Simulation summary

- As1 Ca4 Cl1 Se2 [I4/mmm]: PET-MAD-S 1.6 (machine-learned potential) C44 25.52 GPa, ν (Hill average) 0.213, aggregate compressional wave velocity V_P 5.008 km/s, aggregate shear-wave velocity V_S 3.023 km/s, elastic Debye temperature θ_D 335.1 K